DFT results

According to HSE06 on r2SCAN geometries, substitutional Mn on the Ga sublattice at an anti-phase boundary on (110) in gallium antimonide (No. 216) (charge state -1) (remark: not checked against measurements) has an E_seg at the site nearest the fault plane, negative for binding of 0.410 eV and an E_seg at the most stable site near the fault, negative for binding of -0.030 eV.

According to PBEsol on rescaled r2SCAN geometries (VASP), Ge on As's site at the intrinsic stacking fault on (111) in InAs (F-43m) (charge -1) (remark: not checked against measurements; uncertain by about 0.005 eV from the potential step across the fault) has a dopant segregation energy at the site closest to the fault plane, taken from the side of the polar fault with the lower dopant energy, negative values meaning segregation is favored of 0.031 eV and a dopant segregation energy at the most favorable site near the fault, taken from the side of the polar fault with the lower dopant energy, negative values meaning segregation is favored of 0.010 eV.

According to r²SCAN, Li on Cd's site at the I2 stacking fault on (0001) in CdS (P63mc) (charge -1) (remark: not checked against measurements) has a dopant segregation energy at the site closest to the fault plane, taken from the side of the polar fault with the lower dopant energy, negative values meaning segregation is favored of 0.035 eV and a dopant segregation energy at the most favorable site near the fault, taken from the side of the polar fault with the lower dopant energy, negative values meaning segregation is favored of 0.007 eV.

According to RPBE on r2SCAN geometries, platinum on a titanium site at an I2-type (0001) stacking fault in titanium (No. 194) (remark: not checked against measurements) has an E_seg at the site nearest the fault plane, negative for binding of -0.160 eV and an E_seg at the most stable site near the fault, negative for binding of -0.201 eV.